Calculated properties

We ran HSE06 on Be on C's site in 4H-SiC in P63mc (4H polytype, charge -1, spin 1/2, on the quasi-cubic site of C, about Cs symmetry, nucleus: Si with 3 C at 1.90 to 1.91 Å and 1 Be at 1.97 Å, 1.97 Å from the atom with the most spin, mean of 2 alike) and found that its local spin population from Voronoi analysis is 0.005 electrons, its s-projected spin magnetization within the atom's PAW sphere is -0.003 electrons, its Np↑ − Np↓ in the atom's PAW sphere is -0.006 electrons and its atomic d spin population ρd (PAW sphere) is 0.005 electrons.

We ran PBEsol + Kubo-Greenwood on randomly placed Nb atoms on Ni sites in NiSi in Pnma (3.1 per 100 lattice sites, or 6% of the Ni sites, atoms at rest, averaged over directions) and found that its residual resistivity ρ0 is 94.9 μΩ cm and its residual resistivity per unit defect concentration is 30 μΩ cm per % of sites.

We ran HSE06 on a cobalt atom occupying an aluminum lattice site (Co_Al) in alpha-Al2O3 (charge -1, spin 3/2, about C3 symmetry, nucleus: O with 3 Al at 1.81 to 1.92 Å and 1 Co at 1.97 Å, 1.97 Å from the atom with the most spin, mean of 3 alike) and found that its Np↑ − Np↓ in the atom's PAW sphere is 0.035 electrons.

When the reaction Ru(Me-amd)2(CO)2* → Ru(CH3NC(CH3)NCH2)(Me-amd)(CO)2* + H* on Al-terminated RuAl(100) precovered with 1.9 Me-amd per nm² (1.61 nm² cell, Me-amd: N,N'-dimethylacetamidinate) is calculated with r2SCAN+rVV10//rev-vdW-DF2 (remark: the same calculation in rev-vdW-DF2 missed its lab check on clean surfaces' barriers; any barrier to entering the layer is left out), the apparent activation barrier, referenced to the gas-phase reactant is -0.63 eV.

When the etch step (*Ge)SiH3 + H(g) → *Ge• + SiH4(g) (H• breaking the last Si-Ge back bond, from the Si side) on Ge(111) with one H bonded to every outermost Ge atom (1.25 nm² cell) is calculated with HSE06-D3(BJ)//r2SCAN+rVV10 (remark: this method missed its lab check on barriers; no saddle was found; semilocal DFT tends to lower or remove radicals' barriers), the Ea,overall (largest rise from any state to a later one, incl. desorption) is 0.28 eV.

We ran RPBE//rev-vdW-DF2 on the reaction MoHCp(CO)3* + H* → MoCp(CO)3* + H2* on Mo(110) precovered with 11.4 H per nm² (1.75 nm² cell) (remark: it may split as it lands; the barrier may be far too high, as the path may not begin at the reactant's lowest pose; only an estimate, as no saddle converged) and found that its E_act vs. separately adsorbed reactants is 0.74 eV.

We ran rev-vdW-DF2 on the band of the bend of OH bonded to Si (mixed with the Si-O stretch of OH bonded to Si; motion of the slab's own bonds; the 3rd highest in wavenumber of 3 such; 2 modes per cell) at the reacting site before the step O-H* + SiH3(NiPr2) → O-SiH3* + HNiPr2 on a-SiO2 (4.1 OH/nm²) (1.5 nm² cell) (remark: not checked against measurements; one small patch, and a learned potential made the glass) and found that its infrared band strength per cell for out-of-plane polarisation is 85 km/mol.

When the [0-11]-oriented step edge, as found on vicinal surfaces inclined toward (100), on the (211) face of cubic W in Im-3m, no. 229 (unreconstructed, one layer high, from the vicinal (411) surface with terraces 4.6 Å wide) is calculated with r2SCAN+rVV10 on rescaled PBEsol geometries (remark: such dipoles came out smaller than the few measured ones), the electric dipole moment of one repeat length of step (positive for work function change ΔΦ < 0) is 0.167 D.

We ran r2SCAN ΔSCF on r2SCAN+rVV10 geometries on a C atom (in C4H9O; bonded to O and 3 C) of reacted tBuOH (split into C4H9O (on Hf) and H (on O)) on HfO2(-111) (monoclinic, clean surface) (coverage 0.76 per nm²) (remark: not checked against measurements; other products may be lower) and found that its core-level C 1s binding-energy shift (relative to C bonded to O and 3 C in gaseous tBuOH) is -0.72 eV, its initial-state part of the C 1s shift (relative to C bonded to O and 3 C in gaseous tBuOH) is 0.59 eV and its final-state (screening) part of the C 1s shift (relative to C bonded to O and 3 C in gaseous tBuOH) is -1.31 eV.

We ran r2SCAN-D4//ωB97X-D3(BJ) on the gas-phase reaction between SiBr4 and GeH2 yielding the insertion product GeH2BrSiBr3 (remark: the same calculation in ωB97M-V missed its lab check on activation energies) and found that its enthalpy barrier at 298 K with respect to the free reactants on the singlet potential energy surface is -19.0 kJ mol⁻¹.

We ran HSE06 on N on Si's site with added H near the interface of nitrided SiO2 on Si(001) (7.6 Å into the Si from interface 1) (remark: one site in one model; the passivant doesn't stay bonded at the defect; not checked against measurements) and found that its energy released on binding a free H atom, with the defect in charge state 0 both before and after is 2.94 eV, its H binding energy with respect to the isolated atom, Fermi energy at the valence-band edge of Si (positive if binding is favourable) is 2.56 eV, its E_bind (isolated H atom reference, EF = EV + Eg/2 of Si, > 0 if bound) is 2.94 eV and its Eb vs. free H atom (EF = EC of Si, positive if bound) is 2.71 eV.

When solid Cr(C11H14)(CO)3 (C11H14 has SMILES CC1Cc2ccccc2C1C) (molecular crystal, space group P212121, 4 formula units per primitive cell) is calculated with PBE0-D4//rev-vdW-DF2 (remark: the same calculation in rev-vdW-DF2 missed its lab check on differences between like compounds), the E_sub (no ZPE or thermal corrections) is 103.6 kJ mol⁻¹, the Δ_subH at 298 K is 97.8 kJ mol⁻¹ and the D4 contribution to ΔE_sub (static) is 95.0 kJ mol⁻¹.

When the reaction AlI3* → AlI2* + I* on Al/Sc-terminated Al3Sc(111) precovered with 8.6 Cl per nm² (1.16 nm² cell) is calculated with harmonic transition-state theory on optB88-vdW//rev-vdW-DF2 (remark: the same calculation in rev-vdW-DF2 missed its lab check on clean surfaces' barriers; the saddle has no imaginary mode on a rigid slab; may be too fast, as any rise to the separated fragments isn't counted), the base-10 logarithm of the forward reaction rate constant in s⁻¹ at 200 °C is 1.3, the base-10 logarithm of the forward reaction rate constant in s⁻¹ at 300 °C is 3.2 and the base-10 logarithm of the forward reaction rate constant in s⁻¹ at 400 °C is 4.5.

When cleavage through a sheet of Ag on Ir sites in the (111) plane of Ir in Fm-3m (3.91 Ag per nm² or 1 per 4 primitive cells of the plane, neutral cell, cut between atomic planes 2.22 Å apart, with Ag on the relaxed surface after cleaving) is calculated with r²SCAN, the work function (of the face with Ag) is 5.3 eV.

When the gas-phase dissociation ZrPh(OMe)3⁺ (rearranged) → ZrPh(OMe)2⁺ (rearranged) + OCH3 is calculated with ωB97M-V//ωB97X-D3(BJ) (remark: not checked against measurements), the dissociation energy D_0 is 2.99 eV.

When rhombohedral (R3m) InGaZnO4 in which 4% of the Ga is replaced by Si ([Si] = 4.9×10²⁰ cm⁻³) (crystal with Ga and Zn in separate layers, periodic array of neutral dopants, at the undoped r2SCAN lattice, no spin-orbit coupling) is calculated with r²SCAN (remark: not checked against measurements), the Fermi energy measured from the bottom of the conduction band for rigid filling of the undoped host bands with as many electrons is 0.788 eV and the D(EF) for rigid bands of the pure host at matched electron density is 1.1e+21 per eV per cm³.

When B migration by the interstitial mechanism in Si2N2O in Cmc21 (path: the lowest for long-range travel along one line, charge +3) is calculated with PBEsol (remark: not checked against measurements), the migration energy is 1.48 eV.

When an O atom (bonded to 1 In and 3 Zn; 1.57 Å from the defect) at an O vacancy (charge +2; the missing O was bonded to 2 In and 2 Zn; nearest metals Zn at 1.7 Å, In at 2.2 Å, In at 2.3 Å, Zn at 2.9 Å and Zn at 3.2 Å) in amorphous In-Zn oxide (In:Zn = 1:2) is calculated with r²SCAN (remark: not checked against measurements; a learned potential made the glass; without the cell's charged background, about 0.2 eV higher per unit of positive charge; with the core hole its sign may differ), the initial-state ΔBE(O 1s) vs. the O mean in the defect-free film is 0.11 eV and the initial-state O 1s core-level shift (CLS) from the same atom's binding energy in the pristine structure is 0.07 eV.

When a chromium atom occupying an aluminum lattice site (Cr_Al) in cubic Ga3AlP4 in P-43m, no. 215 (an ordered alloy) is calculated with HSE06 (remark: a charge may not be stable; this method missed its lab check), the lower limit of the stable charge states is -2 e.

When an O atom (bonded to 3 Ga; 3.18 Å from the defect) at an O vacancy (charge 0; the missing O was bonded to 2 Ga and 1 Zn; nearest metals Ga at 1.6 Å, Ga at 1.7 Å, Zn at 2.6 Å, Ga at 3.0 Å and Ga at 3.3 Å) in gallium zinc oxide (amorphous, 5 Ga per 1 Zn) is calculated with LAK on r2SCAN geometries (remark: such values missed their lab check; a learned potential made the glass), the NQCC C_Q for ¹⁷O is 4.00 MHz.

We ran r²SCAN on Re diffusion along the (11-22)[1-100] symmetric tilt grain boundary in hcp Ru (remark: this method missed its lab check) and found that its segregation energy from the energetically most favorable site in bulk ruthenium (negative if exothermic) is -0.05 eV.

We ran rev-vdW-DF2//r2SCAN+rVV10 on the ligand transfer F* + TiBr4 → Br* + TiFBr3, which hands Br to a top Zn atom (originally bonded to 4 F and 1 O) on fluorinated wurtzite ZnO(10-10), with 11.9 F per nm² (1.34 nm² cell) (remark: r2SCAN+rVV10 missed its lab check on barriers; a higher saddle may lie on the way; a ligand has nearly transferred in the adsorbed state; a lower path may exist; the barrier may be largely the molecule's release from another site; the surface is metastable, as it has a lower form) and found that its energy barrier from the adsorbed state is 0.45 eV and its Ea,overall (largest rise from any state to a later one, incl. desorption) is 0.45 eV.

When the gas-phase dissociative ionization e⁻ + MgCl(NEtMe) → Mg(NEtMe) + Cl⁺ + 2 e⁻ is calculated with r2SCAN-D4//ωB97X-D3(BJ) (remark: not checked against measurements), the 0 K thermochemical threshold energy is 17.84 eV.

We ran PBEsol on a single B adatom on the Rh(110) surface (remark: not checked against measurements) and found that its atomic adsorption energy with respect to the isolated atom (negative means binding) is -7.487 eV.

We ran r²SCAN on an O atom (bonded to 3 Ga and 1 Zn; 3.84 Å from the defect) at an O vacancy (charge +2; the missing O was bonded to 2 Ga and 1 Zn; nearest metals Zn at 1.8 Å, Ga at 2.0 Å, Ga at 2.4 Å, Ga at 3.0 Å and Zn at 3.2 Å) in amorphous Ga-Zn oxide (Ga:Zn = 1:1) (remark: not checked against measurements; a learned potential made the glass; without the cell's charged background, about 0.2 eV higher per unit of positive charge; with the core hole its sign may differ) and found that its initial-state ΔBE(O 1s) vs. the O mean in the defect-free film is 0.49 eV and its initial-state O 1s core-level shift (CLS) from the same atom's binding energy in the pristine structure is 0.37 eV.

We ran HISS on an unbroken Hf-O bond near the interface of monoclinic HfO2(001) on top of amorphous SiO2 (0.1 Å into the monoclinic HfO2 from interface 2, total charge 0, reaction: among the atoms of Hf-O + H2, a step that breaks Si-O and H-H and forms Si-H, Si-O and O-H) (remark: one path at one site in one model; not checked against measurements) and found that its reaction energy is 1.33 eV.

When the reaction La* + 3 F* + Htfac(g) → La vacancy + LaF2(tfac)(g) + HF(g) (tfac = trifluoroacetylacetonate) at a top La atom (originally bonded to 9 F) on (0001) facet of LaF3 (1.33 nm² cell) is calculated with ωB97M-V//r2SCAN+rVV10 (remark: r2SCAN+rVV10 missed its lab check on which materials etch), the overall reaction energy, normalized per atom removed is 5.95 eV.

We ran PBEsol at r2SCAN's lattice on interstitial O in hexagonal La2O3 in P-3m1 (charge 0, at a 6-fold site of O, Ci but nearly C2h symmetry) and found that its O-O bond distance at the defect site is 1.452 Å.

We ran r2SCAN+rVV10 on the band of the C-C stretch of CH3 bonded to C (mixed with the rock of CH3 bonded to C; the higher in wavenumber of 2 such; one mode per cell) at the reacting site after the step O-AlMe(OiPr)* + H2O → O-Al(OH)(OiPr)* + CH4 (earlier: AlMe2(OiPr) monomer binds at O-H and loses Me as CH4) on a-InGaZnO4 (6.9 OH/nm²) (1.2 nm² cell) (remark: one small patch, and a learned potential made the glass; the product may have lower forms) and found that its ⟨d⟩ of the stretching bonds is 1.515 Å, its longitudinal interatomic force constant (Cartesian IFC) of the bond is 18.9 eV/Å² and its contribution of the assigned motion to the band is 58 %.

We ran RPBE//r2SCAN+rVV10 on the reaction O-H* + O-ZnEt* → (O)2Zn* + C2H6 (later ligand exchange; following O-H* + ZnEt2 → O-ZnEt* + C2H6; the grafted Zn is bonded to one O and two OH of the surface) on hydroxylated β-Ga2O3(010) with 5.8 terminal and 5.8 bridging OH/nm² (1.37 nm² cell) (remark: not checked against measurements) and found that its reaction energy including product desorption is -0.50 eV, its energy change of reaction up to the adsorbed products is -0.24 eV and its desorption energy of the volatile product is -0.25 eV.

When the reaction La(NH2)3* → La vacancy + La(NH2)3(g) at a top La atom (originally bonded to 8 Cl) on LaCl3(10-10) (1.96 nm² cell) is calculated with RPBE//r2SCAN+rVV10 (remark: not checked against measurements; a state may be metastable), the etch product desorption energy is 2.58 eV.

We ran r2SCAN on HSE06 geometries on Al on Zr's site next to Si on Hf's site in HfZrO4 in Pc (polar orthorhombic phase, Hf and Zr in alternate (001) planes, charge 0, spin 1/2, about C1 symmetry, nucleus: Zr with 7 O at 2.03 to 2.33 Å, 3.58 Å from the atom with the most spin) (remark: a lower, rearranged state exists; the isotropic part is numerically unsure by about 3 MHz; the isotropic part lacks core polarization; in a test radical the isotropic part was over 25% off the all-electron value) and found that its isotropic component of the ⁹¹Zr hyperfine tensor is 3.03 MHz.